{"compound": "Nb4Au", "space_group": "Fmmm", "method": "r²SCAN+SOC", "DOS within ~0.4 eV of EF [states/eV per atom]": 0.899}
{"compound": "MgAgZn", "space_group": "P-6m2", "method": "HSE06", "elastic stiffness constant C13 [GPa]": 26.04, "elastic stiffness constant C33 [GPa]": 95.74, "elastic stiffness constant C44 [GPa]": 23.08, "νH": 0.283, "polycrystalline longitudinal sound velocity [km s⁻¹]": 4.189, "S-wave velocity of the polycrystalline material [km s⁻¹]": 2.305}
{"compound": "GeSi3", "space_group": "P-4m2", "system": "under uniaxial strain of +2.4% in the [100] direction, other dimensions fixed", "method": "LDA", "strain energy [meV/atom]": 6.222, "tension-positive uniaxial stress [GPa]": 4.054}
{"compound": "NaIn3P2Te2", "space_group": "P-4m2", "method": "r2SCAN", "remark": "without LO-TO splitting", "highest-frequency Γ mode without LO–TO splitting [cm^-1]": 309}